Relaxed structures from a DFT study of Mn on Al's site at the As core of the perfect 60° dislocation in AlAs (F-43m)

They can include metastable forms and reference structures, such as a clean host or a free molecule. Learned potentials proposed many of the starting structures, and made any amorphous part.

The defect in the dipole's cell (Al287As288Mn, net moment 4 μB), relaxed in r2SCAN:
576
Lattice="18.933 -19.7561 -0.9002 22.6942 19.7561 0.4501 0 0 16.0645" pbc="T T T"
As 24.817 -0.432 -0.263
As 23.017 -3.703 -0.011
Al 18.317 -2.87 -0.022
Al 25.326 -2.864 -0.008
Al 23.188 -6.168 0.124
As 16.073 -3.743 0.072
As 20.686 -16.876 0.198
Al 23.066 -16.052 0.181
As 23.214 -13.576 0.224
Al 25.571 -12.77 0.237
As 25.621 -10.274 0.217
Al 20.942 -9.455 0.214
As 20.88 -6.99 0.152
As 27.971 -6.91 0.183
Al 16.26 -6.188 0.222
Al 30.31 -5.986 0.241
As 30.357 -3.419 0.152
Al 16.144 -16.053 0.264
As 16.294 -13.597 0.326
Al 18.599 -12.749 0.261
As 18.635 -10.289 0.265
Al 27.962 -9.431 0.253
Al 14.069 -9.491 0.388
As 14.003 -7.063 0.396
Al 32.903 -2.76 0.447
As 11.169 -0.658 0.429
As 11.782 -10.311 0.512
Al 11.633 -3.031 0.461
Al 9.459 -6.387 0.627
As 40.512 -0.437 0.595
Al 35.981 0.433 0.642
As 7.14 -7.069 0.731
As 33.586 -0.364 0.703
As 9.455 -4.006 0.759
As 36.53 2.852 0.78
Al 5.168 -2.841 0.884
Al 32.191 3.941 0.949
Al 34.492 7.034 0.901
Al 1.269 0.44 1.018
As 32.172 6.34 1.004
As 5.766 -0.429 1.069
Al 8.194 0.36 1.105
As 8.864 2.775 1.138
As 29.927 3.112 1.063
Al 29.844 10.277 1.107
As 11.333 6.023 1.236
Al 27.581 7.077 1.174
As 13.675 9.465 1.243
As 27.542 9.499 1.199
Al 11.359 3.472 1.26
As 25.326 6.186 1.297
Al 13.662 6.943 1.301
As 20.683 9.451 1.329
Al 16.022 10.282 1.309
Al 22.99 10.292 1.298
As 16.092 12.769 1.311
As 23.048 12.75 1.328
Al 18.453 13.572 1.348
Al 25.354 13.61 1.284
As 16.25 2.851 1.434
Al 25.455 3.742 1.359
As 18.412 6.159 1.37
Al 20.721 6.988 1.359
As 18.665 16.036 1.407
As 25.539 16.063 1.366
Al 21.046 16.888 1.406
As 23.213 2.86 1.46
Al 18.558 3.693 1.46
As 14.435 -0.52 1.562
Al 16.67 0.401 1.649
As 21.35 -0.436 1.72
As 28.262 -0.364 1.735
Al 23.614 0.423 1.705
As 19.509 -3.711 2.008
As 26.617 -3.649 2.043
Al 21.789 -2.875 1.968
Al 30.255 0.919 2.005
As 24.398 -6.972 2.148
Al 14.919 -2.914 2.074
Al 28.964 -2.761 2.094
Al 19.566 -16.039 2.215
Al 22.061 -12.746 2.232
As 22.108 -10.274 2.224
Al 24.436 -9.452 2.215
As 17.419 -7.01 2.231
Al 19.701 -6.167 2.153
Al 26.726 -6.13 2.169
As 17.231 -16.902 2.259
As 19.731 -13.576 2.261
Al 15.197 -12.745 2.348
As 29.124 -10.315 2.277
Al 17.492 -9.461 2.279
As 31.482 -6.882 2.275
As 15.207 -10.306 2.381
Al 12.867 -6.28 2.43
Al 33.866 -6.134 2.413
As 12.751 -3.865 2.439
Al 10.633 -9.545 2.542
As 34.038 -3.653 2.462
Al 36.478 -2.866 2.518
As 10.606 -7.144 2.606
As 37.044 -0.443 2.635
Al 39.424 0.421 2.611
Al 6.052 -6.218 2.759
Al 8.45 -3.104 2.796
Al 32.661 0.689 2.751
Al 35.525 3.776 2.808
As 6.137 -3.784 2.866
As 33.231 3.058 2.929
As 35.597 6.202 2.887
As 2.306 -0.411 3.044
Al 31.033 7.101 3.033
As 9.035 -0.734 3.109
Al 4.683 0.446 3.064
As 5.251 2.876 3.105
Al 7.682 3.641 3.135
Al 28.775 3.902 3.1
As 30.998 9.507 3.093
As 7.789 6.133 3.157
As 28.74 6.31 3.164
Al 10.162 6.912 3.224
Al 12.508 10.34 3.233
Al 26.412 10.314 3.223
As 12.664 2.735 3.299
As 14.883 6.136 3.329
Al 24.173 7.011 3.311
As 17.193 9.45 3.324
As 24.127 9.461 3.298
Al 19.524 10.273 3.337
As 26.442 12.751 3.276
Al 21.923 13.582 3.344
As 26.606 2.905 3.369
Al 14.988 3.648 3.404
As 21.89 6.162 3.37
Al 17.214 6.972 3.366
As 19.593 12.74 3.354
As 22.132 16.041 3.409
Al 24.47 16.917 3.385
Al 13.13 0.271 3.456
As 19.765 2.863 3.489
Al 22.045 3.706 3.456
As 17.888 -0.436 3.7
Al 20.154 0.417 3.696
Al 27.04 0.493 3.697
As 24.813 -0.431 3.756
As 23.014 -3.702 4.008
Al 18.33 -2.87 4.001
Al 25.324 -2.864 4.009
Al 23.186 -6.167 4.142
As 16.092 -3.745 4.101
As 20.671 -16.873 4.221
Al 23.045 -16.036 4.214
As 23.207 -13.565 4.244
As 25.62 -10.272 4.233
Al 20.941 -9.456 4.232
As 20.877 -6.99 4.17
As 27.971 -6.914 4.198
Al 16.267 -6.189 4.243
As 30.358 -3.421 4.168
Al 16.147 -16.055 4.282
As 16.294 -13.597 4.345
Al 25.565 -12.765 4.257
Al 18.6 -12.749 4.279
As 18.633 -10.288 4.284
Al 27.963 -9.436 4.268
Al 30.31 -5.989 4.257
Al 14.074 -9.498 4.408
As 14.014 -7.072 4.42
As 11.124 -0.637 4.398
As 11.787 -10.319 4.525
Al 11.625 -3.017 4.453
Al 32.905 -2.761 4.463
Al 9.46 -6.387 4.635
As 40.482 -0.437 4.619
As 7.14 -7.07 4.742
As 33.592 -0.365 4.718
Al 35.988 0.432 4.657
As 9.451 -4.003 4.762
As 36.532 2.852 4.797
Al 5.159 -2.844 4.89
Al 34.494 7.028 4.915
Al 32.191 3.939 4.964
As 32.173 6.338 5.018
As 5.737 -0.428 5.08
Al 8.169 0.345 5.076
Al 1.222 0.449 5.053
As 8.851 2.761 5.149
As 29.928 3.109 5.078
Al 29.845 10.275 5.121
Al 27.581 7.076 5.19
As 27.542 9.498 5.214
Al 11.353 3.467 5.271
As 11.329 6.016 5.251
As 25.326 6.186 5.313
Al 13.66 6.938 5.316
As 20.681 9.449 5.344
As 13.672 9.46 5.259
Al 16.019 10.279 5.325
Al 22.988 10.29 5.313
As 23.045 12.749 5.343
As 16.088 12.766 5.327
Al 25.351 13.607 5.298
As 16.245 2.848 5.45
Al 25.455 3.741 5.375
As 18.409 6.156 5.386
Al 20.718 6.986 5.374
Al 18.449 13.569 5.365
As 18.656 16.034 5.424
As 25.532 16.06 5.379
Al 21.033 16.885 5.426
As 23.213 2.859 5.477
Al 18.554 3.69 5.475
As 14.415 -0.522 5.567
As 21.347 -0.435 5.748
Al 16.655 0.397 5.66
Al 23.612 0.423 5.726
As 28.263 -0.365 5.75
As 19.509 -3.709 6.036
Al 21.79 -2.874 5.99
Al 30.257 0.916 6.019
As 26.617 -3.65 6.058
Al 14.913 -2.91 6.087
Al 28.964 -2.762 6.108
Al 19.563 -16.038 6.242
As 22.108 -10.273 6.242
Al 24.436 -9.451 6.233
As 24.399 -6.972 6.164
Al 19.7 -6.166 6.174
Al 26.727 -6.131 6.184
As 17.229 -16.903 6.28
As 19.73 -13.575 6.281
Al 22.06 -12.744 6.258
As 29.123 -10.318 6.292
Al 17.491 -9.458 6.3
As 17.416 -7.005 6.257
As 31.482 -6.884 6.291
Al 15.196 -12.743 6.368
As 15.205 -10.302 6.407
Al 12.864 -6.276 6.44
Al 33.866 -6.135 6.43
As 12.741 -3.859 6.438
As 34.037 -3.654 6.479
Al 36.477 -2.867 6.539
Al 10.635 -9.556 6.551
As 10.61 -7.158 6.607
Al 39.418 0.421 6.643
As 37.04 -0.443 6.658
Al 6.047 -6.229 6.769
Al 8.431 -3.12 6.796
Al 32.664 0.69 6.764
Al 35.526 3.778 6.825
As 6.122 -3.795 6.871
As 33.231 3.059 6.945
As 35.597 6.205 6.907
Al 31.033 7.097 7.047
As 8.995 -0.743 7.085
As 2.287 -0.411 7.059
Al 4.657 0.447 7.074
As 5.243 2.874 7.123
Al 7.674 3.64 7.15
Al 28.775 3.899 7.115
As 30.998 9.503 7.106
As 7.787 6.131 7.172
As 28.74 6.307 7.179
Al 10.16 6.908 7.24
Al 12.508 10.338 7.249
Al 26.409 10.309 7.238
As 12.657 2.738 7.314
As 14.881 6.135 7.345
Al 24.171 7.007 7.326
As 17.191 9.448 7.34
As 24.123 9.457 7.313
As 26.437 12.746 7.29
As 26.606 2.904 7.385
Al 14.983 3.649 7.418
As 21.887 6.159 7.385
Al 17.212 6.97 7.382
Al 19.522 10.271 7.353
As 19.591 12.738 7.37
Al 21.92 13.58 7.36
As 22.126 16.039 7.425
Al 24.463 16.914 7.399
Al 13.12 0.276 7.464
As 19.76 2.86 7.505
Al 22.041 3.702 7.473
As 17.853 -0.435 7.727
Al 20.131 0.414 7.718
Al 27.043 0.493 7.713
As 24.817 -0.432 7.772
As 23.018 -3.703 8.025
Al 18.314 -2.867 8.022
Al 25.327 -2.865 8.025
As 16.067 -3.729 8.13
As 20.679 -16.875 8.243
Al 23.058 -16.047 8.25
As 25.621 -10.274 8.249
Al 20.942 -9.455 8.249
As 20.88 -6.99 8.187
As 27.972 -6.913 8.213
Al 23.189 -6.168 8.159
As 30.357 -3.421 8.184
Al 16.144 -16.055 8.301
As 23.211 -13.573 8.265
Al 25.569 -12.77 8.28
Al 18.599 -12.749 8.297
As 18.635 -10.288 8.3
Al 27.963 -9.434 8.283
Al 16.255 -6.178 8.266
Al 30.31 -5.988 8.272
As 11.092 -0.639 8.344
As 16.295 -13.598 8.362
Al 14.066 -9.483 8.429
As 13.997 -7.051 8.446
Al 11.61 -3.016 8.448
As 11.781 -10.309 8.548
Al 32.903 -2.761 8.48
Al 9.461 -6.421 8.635
As 40.496 -0.438 8.644
As 9.454 -4.043 8.74
As 33.586 -0.364 8.735
Al 35.981 0.433 8.677
As 7.136 -7.082 8.752
As 36.53 2.852 8.815
Al 5.153 -2.857 8.898
Al 34.492 7.036 8.934
Al 8.101 0.383 9.016
Al 32.192 3.942 8.981
As 32.173 6.341 9.036
As 5.708 -0.435 9.081
Al 1.244 0.444 9.091
As 29.928 3.112 9.095
Al 29.841 10.265 9.134
As 8.843 2.768 9.165
Al 27.579 7.071 9.205
As 27.538 9.492 9.229
Al 11.346 3.466 9.285
As 11.327 6.016 9.27
As 25.324 6.183 9.329
Al 13.659 6.939 9.334
As 13.672 9.461 9.276
Al 16.02 10.279 9.342
Al 22.986 10.288 9.328
As 16.09 12.767 9.344
Al 25.347 13.603 9.313
Al 25.454 3.739 9.39
As 18.407 6.153 9.401
Al 20.717 6.983 9.39
As 20.679 9.446 9.36
As 23.042 12.746 9.358
Al 18.451 13.57 9.383
As 18.661 16.035 9.443
As 25.525 16.058 9.392
Al 21.04 16.886 9.448
As 16.237 2.848 9.466
As 23.211 2.857 9.493
Al 18.55 3.686 9.491
As 14.327 -0.5 9.633
Al 16.605 0.394 9.689
Al 23.613 0.421 9.739
As 21.348 -0.438 9.757
As 28.264 -0.365 9.766
As 19.508 -3.711 10.047
Al 21.789 -2.876 10.004
Al 30.256 0.919 10.036
As 26.619 -3.65 10.075
Al 14.883 -2.891 10.119
Al 28.965 -2.761 10.125
Al 24.439 -9.453 10.249
As 24.401 -6.973 10.18
Al 19.7 -6.167 10.187
Al 26.728 -6.131 10.2
As 17.229 -16.902 10.296
Al 19.563 -16.037 10.258
As 19.732 -13.575 10.297
Al 22.062 -12.744 10.273
As 22.11 -10.273 10.258
As 29.125 -10.309 10.307
Al 17.491 -9.459 10.313
As 17.417 -7.007 10.267
As 31.484 -6.879 10.307
Al 15.195 -12.743 10.382
As 15.205 -10.303 10.417
Al 33.868 -6.132 10.446
Al 12.841 -6.248 10.467
As 12.697 -3.817 10.475
As 34.038 -3.652 10.495
Al 10.629 -9.54 10.577
As 10.591 -7.137 10.642
Al 36.478 -2.865 10.555
As 37.039 -0.442 10.674
Al 39.418 0.422 10.659
Al 6.036 -6.251 10.781
Al 8.415 -3.223 10.779
Al 32.661 0.691 10.783
Al 35.524 3.779 10.841
As 6.097 -3.825 10.878
As 8.954 -0.853 10.911
As 35.596 6.206 10.922
As 33.23 3.06 10.962
As 2.336 -0.414 11.088
Al 4.741 0.422 11.141
As 5.275 2.863 11.149
Al 28.775 3.902 11.132
Al 31.033 7.101 11.065
As 30.995 9.508 11.126
Al 7.718 3.625 11.214
As 7.795 6.127 11.189
As 28.739 6.309 11.196
Al 10.161 6.92 11.259
Al 24.169 7.004 11.342
As 24.119 9.452 11.329
Al 12.51 10.344 11.265
Al 26.405 10.3 11.253
As 26.427 12.733 11.304
As 12.643 2.779 11.354
As 26.606 2.905 11.401
Al 14.988 3.654 11.439
As 14.883 6.141 11.363
As 21.885 6.157 11.402
Al 17.215 6.972 11.398
As 17.195 9.451 11.357
Al 19.525 10.273 11.369
As 19.596 12.74 11.387
Al 21.927 13.581 11.378
As 22.14 16.04 11.445
Al 24.482 16.917 11.424
As 19.759 2.86 11.521
Al 22.041 3.701 11.488
Al 13.059 0.34 11.568
As 17.863 -0.438 11.724
Al 20.137 0.414 11.724
Al 27.043 0.493 11.728
As 24.817 -0.432 11.786
As 23.018 -3.704 12.039
Al 18.316 -2.87 12.031
Al 25.327 -2.865 12.041
As 16.071 -3.74 12.129
As 20.881 -6.99 12.201
As 27.973 -6.911 12.23
Al 23.189 -6.168 12.173
As 30.358 -3.42 12.2
As 20.681 -16.875 12.255
Al 16.144 -16.053 12.315
Al 23.062 -16.046 12.25
As 23.215 -13.571 12.278
Al 25.576 -12.771 12.292
Al 18.599 -12.749 12.311
As 18.636 -10.289 12.314
As 25.623 -10.274 12.265
Al 20.942 -9.455 12.264
Al 27.964 -9.433 12.3
Al 16.257 -6.186 12.274
Al 30.311 -5.986 12.289
As 10.909 -0.662 12.306
As 16.294 -13.597 12.376
Al 14.066 -9.488 12.437
As 13.999 -7.058 12.447
Al 11.536 -3.047 12.509
Al 32.904 -2.76 12.496
As 11.781 -10.31 12.562
Al 9.44 -6.396 12.678
As 40.5 -0.437 12.656
Al 35.981 0.434 12.692
As 7.123 -7.077 12.777
As 9.376 -4.012 12.815
As 33.586 -0.364 12.752
As 36.529 2.853 12.83
Al 5.188 -2.841 12.921
Al 34.491 7.035 12.949
Al 32.191 3.942 12.997
As 5.936 -0.484 13.066
Mn 8.511 0.222 13.051
Al 1.251 0.441 13.096
As 29.927 3.113 13.111
As 32.172 6.341 13.052
As 8.939 2.763 13.182
Al 27.579 7.073 13.223
As 27.536 9.494 13.247
Al 29.838 10.27 13.155
Al 11.336 3.547 13.321
As 11.351 6.072 13.289
As 25.324 6.183 13.345
As 13.682 9.48 13.292
Al 22.989 10.289 13.346
Al 25.357 13.604 13.331
Al 25.454 3.739 13.407
As 18.409 6.156 13.418
Al 13.676 6.965 13.353
Al 20.718 6.985 13.407
As 20.682 9.448 13.377
Al 16.028 10.29 13.358
As 23.05 12.748 13.376
As 16.095 12.775 13.359
Al 18.456 13.574 13.398
As 25.555 16.055 13.409
As 16.241 2.85 13.484
As 23.212 2.858 13.508
Al 18.553 3.689 13.508
As 18.665 16.038 13.458
Al 21.045 16.887 13.461
As 14.373 -0.513 13.604
Al 16.633 0.397 13.681
As 21.349 -0.437 13.768
As 28.263 -0.364 13.782
Al 23.613 0.422 13.753
Al 21.789 -2.876 14.017
As 19.508 -3.711 14.058
As 26.618 -3.65 14.091
Al 14.889 -2.911 14.112
Al 28.965 -2.761 14.142
Al 30.255 0.919 14.053
As 24.401 -6.972 14.196
Al 19.7 -6.168 14.201
Al 26.728 -6.131 14.217
As 17.229 -16.902 14.309
Al 19.564 -16.037 14.268
As 19.732 -13.575 14.311
Al 22.062 -12.744 14.284
As 22.11 -10.273 14.273
As 29.125 -10.304 14.328
Al 17.491 -9.461 14.327
Al 24.439 -9.452 14.264
As 17.418 -7.01 14.279
As 31.484 -6.877 14.324
Al 15.195 -12.742 14.397
As 15.205 -10.303 14.43
Al 12.851 -6.269 14.471
Al 33.868 -6.131 14.463
As 12.712 -3.846 14.472
As 34.039 -3.651 14.511
Al 10.629 -9.544 14.59
Al 36.479 -2.865 14.57
As 10.596 -7.142 14.655
As 37.041 -0.442 14.688
Al 39.419 0.422 14.67
Al 6.054 -6.213 14.812
Al 32.66 0.691 14.799
As 6.137 -3.779 14.921
Al 8.443 -3.064 14.881
Al 35.524 3.78 14.857
As 35.595 6.206 14.937
As 33.23 3.06 14.978
As 2.376 -0.416 15.072
Al 4.801 0.413 15.056
As 5.288 2.86 15.139
Al 7.729 3.624 15.149
Al 28.775 3.902 15.149
Al 31.032 7.101 15.082
As 30.995 9.507 15.142
As 9.09 -0.711 15.229
As 7.798 6.127 15.206
As 28.739 6.309 15.213
As 12.66 2.749 15.346
Al 10.162 6.927 15.278
As 24.126 9.46 15.346
Al 12.511 10.347 15.283
Al 26.412 10.314 15.272
As 26.444 12.752 15.326
As 26.606 2.905 15.417
As 14.887 6.141 15.38
As 21.889 6.161 15.418
Al 17.217 6.975 15.416
Al 24.173 7.01 15.359
As 17.196 9.453 15.373
Al 19.526 10.275 15.386
As 19.598 12.742 15.402
Al 21.929 13.584 15.393
Al 24.492 16.919 15.426
Al 13.143 0.287 15.547
As 19.763 2.862 15.537
Al 14.984 3.652 15.457
Al 22.044 3.704 15.504
As 22.148 16.042 15.456
As 17.868 -0.436 15.734
Al 20.141 0.414 15.736
Al 27.042 0.494 15.745
